[r²SCAN+rVV10 on rev-vdW-DF2 geometries] unmodified gold (111), ordered monolayer of the phosphonic acid C6H6F9O3P (R-PO(OH)2 → RPO3H* + ½ H2, R = 1H,1H,2H,2H-perfluorohexyl), 1-molecule cell, 3.43 molecules/nm² (remark: this kind of calculation missed its lab check; such changes were mostly too negative; without the herringbone reconstruction): change in work function on coating = 0.92 eV
[r²SCAN] amorphous In-Zn oxide (In:Zn = 1:2), Zn atom (bonded to 4 O at 1.94 to 2.03 Å), defect-free, quenched sample 6 (remark: such values missed their lab check; a learned potential made the glass): quadrupole coupling C_Q of ⁶⁷Zn = 15.9 MHz, field-gradient asymmetry η = 0.84
[r²SCAN-D4/SMD//B3LYP-D4] H₃O⁺-promoted hydrolysis of the Si–N bond of the Si3N4 model cluster Si(NH₂)₃-NH₂ in water, 1 M etchant, 6 more waters treated explicitly, associative channel (remark: this method missed its lab check; the change with temperature is unreliable; ωB97M-V's Si-N barriers are far below those from measured etch rates): log10 of the Eyring rate per bond in s⁻¹ (80 °C, 1 mol/L of etchant) = 7.0, log10 of the Eyring rate per bond in s⁻¹ (160 °C, 1 mol/L of etchant) = 8.5
[B3LYP-D4/C-PCM with no outer waters] dication [Hg(C₂H₇NO)₂]²⁺ in water, roughly seesaw, singlet, ligand bound by 2 alcohol OH and 2 amine N, protonated at coordinated alcohol O ×2; ligand, in any protonation state: ethanolamine: bond length from Hg to the ligand's amine N = 2.117 Å, shortest bond length from Hg to the ligand's alcohol OH = 2.650 Å, longest bond length from Hg to the ligand's alcohol OH = 2.675 Å
[r²SCAN on HSE06 geometries] α-quartz SiO₂ (P3₂21), As_Si–Hf_Si pair, charge 0, spin 1/2, about C1 symmetry, nucleus: Si with 4 O at 1.61 to 1.62 Å, 3.11 Å from the atom with the most spin (remark: this charge is never the stable one): net spin on the atom (in its Voronoi cell) = 0.009 electrons
[HSE06 ΔSCF on r²SCAN geometries] a-InGaZnO (In:Ga:Zn = 5:1:6), metal atom (of those within 4 Å) whose 1s level changes most at an O vacancy (charge +2) (remark: not checked against measurements; a learned potential made the glass; without the cell's charged background, about 0.2 eV higher per unit of positive charge; some sites aren't minima in HSE06; some sites include a lasting rearrangement of the glass): core-level In 3d binding-energy shift (relative to its element's mean in the defect-free film, mean over 14 sites where that is In) = 0.39 eV, core-level In 3d binding-energy shift (relative to its element's mean in the defect-free film, lowest of 14 sites where that is In) = 0.07 eV, core-level In 3d binding-energy shift (relative to its element's mean in the defect-free film, highest of 14 sites where that is In) = 0.78 eV, core-level In 3d binding-energy shift (relative to its element's mean in the defect-free film, mean over the 7 sites where it's bonded to 4 O) = 0.52 eV, core-level In 3d binding-energy shift (relative to its element's mean in the defect-free film, mean over the 6 sites where it's bonded to 5 O) = 0.28 eV
[DD-r²SCAN] m-HfO₂, W_Hf–V_Hf pair, spin-polarized, total moment 1 μB at charge state +1 and 0 μB at charge state 0, not the lowest-energy structure but a metastable one at charge state 0 (remark: one charge is never the lowest (negative U); such values missed their lab check): vertical emission energy if radiative (electron capture at charge +1) = 2.67 eV, vertical photoionization energy (electron release from charge 0) = 5.98 eV
[HSE06 on r²SCAN geometries] amorphous In-Ga-Zn oxide (In:Ga:Zn = 3:2:1), O atom (bonded to 2 In and 1 Zn; 3.70 Å from the defect) at interstitial H (charge -1; as H on metal; nearest metals Zn at 1.7 Å, In at 2.0 Å, Ga at 3.0 Å, In at 3.3 Å and Zn at 3.4 Å) (remark: such values missed their lab check; a learned potential made the glass; usually not the lowest form at this charge; includes a lasting rearrangement of the glass): quadrupole coupling C_Q of ¹⁷O = 4.86 MHz